Calculated properties

MACE-MPA-0 (machine-learned potential) run on Hf3Si5 in P-62m finished: arithmetic mean of the Voigt and Reuss shear moduli = 58.82 GPa, polycrystalline Young's modulus (Hill) = 153.7 GPa, second-order elastic constant C11 = 176.2 GPa, second-order elastic constant C12 = 103.5 GPa, second-order elastic constant C13 = 98.85 GPa, second-order elastic constant C33 = 244.7 GPa
r²SCAN run on AgCu2SbTe4 in I-42m, under an applied pressure of 2 GPa (remark: without LO-TO splitting) finished: highest Γ-point phonon frequency = 185 cm^-1
PBEsol run on MoCu5 in Cmmm, in the MoNi5 lattice finished: electronic DOS in a window of about ±0.2 eV centered on the Fermi energy = 0.920 states/eV per atom
HSE03 run on La4Sc in R-3m, under an applied pressure of 1.5 GPa finished: calculated band gap = 0.00 eV
HSE06+D3(BJ) run on SnSi3S4Te4 in P1 finished: cell volume per atom = 28.0 Å³/atom
PET-MAD-S 1.6+D3(BJ) (machine-learned potential) run on LaAlSe2 in P2_1/m finished: ΔEf = -1.54 eV atom⁻¹
SevenNet-0 (machine-learned potential) run on Ba2Ca2O2SeTe in P3m1 finished: ΔEf = -2.21 eV atom⁻¹
PBEsol0 run on InAl2As3 in Imm2, under an applied pressure of 2 GPa finished: calculated band gap = 2.57 eV